Computed values

With r²SCAN, we obtain for MnPd9Sb2 in P4/mmm a main component V_zz of the EFG tensor at Mn of 0.82 ×10²¹ V/m², an electric field gradient asymmetry η at the manganese nucleus of 0.00, an absolute value of the nuclear quadrupole coupling constant of manganese of 6.56 MHz, a highest ν_NQR(Mn) of 1.97 MHz, a main component V_zz of the EFG tensor at Sb of 0.37 ×10²¹ V/m² and an electric field gradient asymmetry η at the antimony nucleus of 0.00. With r²SCAN, we obtain for monoclinic LiScSi2O6 in No. 15 a main component V_zz of the EFG tensor at Li of -0.168 ×10²¹ V/m², an electric field gradient asymmetry η at the lithium nucleus of 0.17, an absolute value of the nuclear quadrupole coupling constant of lithium of 0.162 MHz, a highest ν_NQR(Li) of 0.081 MHz, a main component V_zz of the EFG tensor at Sc of -1.25 ×10²¹ V/m² and an electric field gradient asymmetry η at the scandium nucleus of 0.73.